Q: What does HISS give for ZrSiP$_2$ in Pm, no. 6?
A: The density of states within about 0.4 eV of the Fermi energy is 0.047 states/eV per atom, the G$_{Hill}$ is 98.17 GPa, the Young's modulus (Voigt–Reuss–Hill average) is 235.4 GPa and the Poisson's ratio (Voigt–Reuss–Hill average) is 0.199.